Calculated properties

Compound & Space group & Case & Theory & Remark & Result \\
\hline
Ba$_{3}$SiO$_{5}$ & P$\bar{4}$3m & Bi substituting for Si, 1 in 4 & DFT (PBEsol) & - & net spin moment of the cell 1 μB; largest spin moment on one atom 0.177 μB \\
Pd3In & Pm-3m & (311) surface, 4.8 Å film & r2SCAN+SOC & doubtful: it includes the strain energy of another functional's geometry & surface energy 1.50 J/m2 \\